Cu (Fm3̄m), adsorbed atomic F on the (111) surface, unreconstructed vicinal (332), close-packed B-type steps (triangular microfacet), terrace width 11.7 Å, one F per 7.6 Å of step length, F at a step site bound to 1 step-edge Cu | PBEsol (remark: not checked against measurements; on a coarse k-mesh; may be a saddle) | site energy referenced to the most favourable position at the step: 0.51 eV